r2SCAN+U predicts that Li2V5O12 (P1) (remark: the magnetic order is undecided) has a largest site-resolved magnetic moment of 0.76 Bohr magnetons, a magnetization of 0.13 T and a min(E_non-FM) − E_FM of 0.0 meV per magnetic atom.
r2SCAN+rVV10 gives CuF4Tl2 (No. 64) (remark: the magnetic order is undecided) a largest site-resolved magnetic moment of 0.76 Bohr magnetons, a magnetization of 0.10 T and a min(E_non-FM) − E_FM of 0.0 meV per magnetic atom.
GGA-PBE predicts that Cr2Si2Y (No. 139) has a largest site-resolved magnetic moment of 1.95 Bohr magnetons, a magnetization of 0.00 T, a magnitude of the spin polarisation of the Fermi-level density of states of 0.0 % and a min(E_non-FM) − E_FM of -153 meV per magnetic atom.
r2SCAN+U+rVV10 predicts that Mn5Ga2Cl12 (Pm) (remark: the magnetic order is undecided) has a largest site-resolved magnetic moment of 4.51 Bohr magnetons, a magnetization of 0.62 T and a min(E_non-FM) − E_FM of -0.3 meV per magnetic atom.